Within PBEsol on HSE06 geometries, the As–Hf complex (As<sub>Si</sub>–Hf<sub>Si</sub>) in alpha-quartz silica (No. 154) (charge 0, spin 1/2, about C1 symmetry, nucleus: O with 1 Si at 1.63 Å and 1 As at 1.75 Å, 1.75 Å from the atom with the most spin) (remark: this charge is never the stable one) is found to have an isotropic part of the ¹⁷O hyperfine tensor of -40.8 MHz, a ¹⁷O dipolar hyperfine coupling T (A∥ = a<sub>iso</sub> + 2T) of -10.0 MHz, a ¹⁷O nuclear quadrupole coupling e²Qq/h of -6.97 MHz and a ∫(ρ↑ − ρ↓) dV over the atom's Voronoi cell of 0.059 electrons.
Within PBEsol on HSE06 geometries, the Sc–vacancy complex (Sc<sub>Al</sub>–V<sub>Al</sub>) in aluminum nitride (charge -1, spin 1, about Cs symmetry, nucleus: N with 3 Al at 1.87 to 1.89 Å, with the most spin, mean of 2 alike) is found to have a ¹⁴N isotropic hyperfine coupling constant of 10.5 MHz, a ¹⁴N dipolar HFCC A<sub>dip</sub> (A∥ = A<sub>iso</sub> + 2A_dip) of 14.8 MHz, a quadrupolar coupling constant C<sub>Q</sub> for nitrogen-14 of 4.19 MHz and a ∫(ρ↑ − ρ↓) dV over the atom's Voronoi cell of 0.661 electrons.
The La–Zr complex (La<sub>Hf</sub>–Zr<sub>Hf</sub>) in o-hafnium oxide (No. 29) (charge 0, spin 1/2, about C1 symmetry, nucleus: La with 8 O at 2.29 to 2.97 Å, part of the defect, 2.32 Å from the atom with the most spin) was studied in HSE06 (remark: a lower, rearranged state exists; the electron may be partly the host's own), where its ∫(ρ↑ − ρ↓) dV over the atom's Voronoi cell equals 0.031 electrons, its atomic s spin population ρ<sub>s</sub> (PAW sphere) equals 0.004 electrons, its N<sub>p</sub>↑ − N<sub>p</sub>↓ in the atom's PAW sphere equals 0.020 electrons, its d-orbital spin population in the atom's PAW sphere equals 0.006 electrons and its atomic f spin population ρ<sub>f</sub> (PAW sphere) equals 0.005 electrons.
nitrogen vacancy (V_N) close to the interface between amorphous Al<sub>2</sub>O<sub>3</sub> and amorphous Si<sub>3</sub>N<sub>4</sub> (distance to interface 2 = 1.2 Å, in a-Si<sub>3</sub>N<sub>4</sub>, Si coordination number 3) was studied in HSE06 (remark: one site in one model; the defect moves or rebonds away from this site), where its net spin magnetic moment in charge state +1 equals 0.00 Bohr magnetons and its smallest Si-Si interatomic distance across the vacant site (charge state +1) equals 2.77 Å.
Within HSE06 ΔSCF on r2SCAN geometries, Si-site Cu (Cu<sub>Si</sub>) in 4H-silicon carbide (No. 186) (4H polytype, charge -3, on the Si site with 4 C at 1.89 to 1.90 Å, atom: Si with 4 C at 1.80 to 1.91 Å, 3.0 Å from the defect) (remark: such values missed their lab check; the frozen core may make Si's shifts 10 to 20% too large) is found to have a Si 2p core-level shift relative to the same site in the perfect crystal of -1.47 eV and a Si 2p BE shift referenced to the mean over Si sites in the pristine host of -1.45 eV.
The B–B complex (B<sub>N</sub>–B<sub>N</sub>) in h-boron nitride (at the measured lattice, charge +1, spin 1/2, about Cs symmetry, nucleus: N with 3 B at 1.40 to 1.42 Å, 2.51 Å from the atom with the most spin) was studied in r2SCAN on HSE06 geometries (remark: in a test radical the isotropic part was over 25% off the all-electron value), where its ¹⁴N isotropic hyperfine coupling constant equals 4.98 MHz and its ¹⁴N dipolar HFCC A<sub>dip</sub> (A∥ = A<sub>iso</sub> + 2A_dip) equals 4.92 MHz.
Within PBEsol, the tetragonal (P42/nmc) phase of ZrO<sub>2</sub> doped with Tb on 12.5% of cation sites, with 3.12% of the O sites vacant for charge compensation (0 GPa, Zr<sub>28</sub>Tb<sub>4</sub>O<sub>62</sub> quasirandom supercell, single configuration) (remark: the same calculation in r2SCAN+rVV10 missed its lab check) is found to have an orientationally averaged static dielectric constant, clamped cell of 37.9, a smallest eigenvalue of the static ε<sub>r</sub> tensor at zero strain change of 30.9, an intermediate principal value of the clamped static dielectric tensor of 37.0 and a largest eigenvalue of the static dielectric tensor at fixed strain of 45.6.
Within r2SCAN, the Ag interstitial (Ag<sub>i</sub>) in cubic scandium oxide (No. 206) is found to have a net atomic charge of Ag from Bader analysis, defect charge state +3 of 1.00 e, a net atomic charge of Ag from Bader analysis, defect charge state +2 of 0.82 e and a net atomic charge of Ag from Bader analysis, defect charge state +1 of 0.57 e.
Within PBE0-D3(BJ)//ωB97X-D3(BJ), the gas-phase ligand exchange MoO2F2 + SiCl4 → MoO2ClF + SiCl3F (remark: not checked against measurements) is found to have a ΔH‡(298 K) relative to separated reactants on the singlet surface of 63.2 kJ/mol.
Within r2SCAN+rVV10 on r2SCAN geometries, the recoil ejection of H from the surface of silicon (100) (clean p(2×2) asymmetric-dimer starting surface, HCl uptake 3.4 nm⁻²) (T = 0 K, cell area A = 1.18 nm², outward recoil ⊥ surface, H bound to 1 surface Si, height −0.52 Å relative to the topmost atom) (remark: the same calculation in r2SCAN missed its lab check on differences between elements' cohesive energies) is found to have an unrelaxed binding energy of H (cost of removal as a neutral atom, all atoms fixed) of 3.53 eV.
orthorhombic antipolar ZrO<sub>2</sub> (space group No. 61, Pbca) containing lanthanum on 6.25% and molybdenum on 3.12% of its cation sites (0 GPa, Zr<sub>29</sub>La<sub>2</sub>MoO<sub>64</sub> quasirandom supercell, single configuration) was studied in r2SCAN (remark: not checked against measurements), where its shortest cell edge in the pseudocubic setting equals 5.085 Å, its pseudocubic lattice parameter b<sub>pc</sub>, with a<sub>pc</sub> ≤ b<sub>pc</sub> ≤ c<sub>pc</sub> equals 5.134 Å and its length of the longest pseudocubic cell edge equals 5.292 Å.
adsorbed CHCCH(CH)O on Rh(100) was studied in rev-vdW-DF2 (remark: this method missed its lab check), where its E<sub>form</sub> (ref. CH<sub>4</sub>(g), H<sub>2</sub>O(g), H<sub>2</sub>(g)) equals 4.42 eV.
Within PBEsol, one adsorbed bismuth atom at a step with a triangular microfacet (B type) on the (111) surface of palladium (remark: the same calculation in r2SCAN+rVV10 missed its lab check on barriers; the program warned about an electronic state) is found to have an E<sub>a</sub> for hopping on the upper terrace of 0.114 eV, a diffusion barrier for hopping along the lower step edge of 0.571 eV, an E<sub>hop</sub> for descent over the step (from the upper edge) of 0.868 eV, a saddle-point energy for hopping down the step relative to the terrace-diffusion saddle point of 0.805 eV, an activation energy for step descent via the exchange mechanism, starting at the upper edge of 0.194 eV and an additional step-edge barrier for exchange descent, taken as descent saddle energy minus terrace saddle energy of 0.131 eV.
A Zn atom (bonded to 4 O; 3.55 Å from the defect) at an O vacancy (charge +2; the missing O was bonded to 1 In and 3 Zn; nearest metals Zn at 2.5 Å, In at 2.8 Å, Zn at 2.9 Å, Zn at 3.0 Å and Zn at 3.1 Å) in amorphous In-Zn mixed oxide with a molar In-to-Zn ratio of 1:2 was studied in HSE06 on r2SCAN geometries (remark: such values missed their lab check; a learned potential made the glass; the sign means little, as η is near 1), where its ⁶⁷Zn C_Q equals -17.3 MHz.
Within r2SCAN on HSE06 geometries, In on Ga's site next to a vacancy of Ga in wurtzite GaN (P63mc) (charge 0, spin 3/2, about Cs symmetry, nucleus: In with 4 N at 2.06 to 2.15 Å, part of the defect, 3.22 Å from the atom with the most spin) is found to have a quadrupolar coupling constant C<sub>Q</sub> of ¹¹⁵In of -142 MHz and a ∫(ρ↑ − ρ↓) dV over the atom's Voronoi cell of -0.002 electrons.
B/Y co-doped zinc-blende AlN (4.17% B and 4.17% Y, as fractions of cation sites) (0 GPa, Al<sub>44</sub>B<sub>2</sub>Y<sub>2</sub>N<sub>48</sub> quasirandom supercell, single configuration) was studied in PBEsol (remark: not checked against measurements), where its relative energy (wurtzite phase = 0) equals 51.6 meV per formula unit.